Calculations on Hf3S2Se6V (space group P3m1, no. 156) with r²SCAN+D3(BJ) yield a net magnetic moment μ of 0.09 μB per atom.
With r²SCAN, we obtain for K4NiO4 (space group C2/m, no. 12) (spins alternating (010) planes) a maximum spin magnetic moment on a single atom of 0.967 Bohr magnetons and an energy with respect to the ferromagnetically initialized state of 1.72 meV per Ni atom.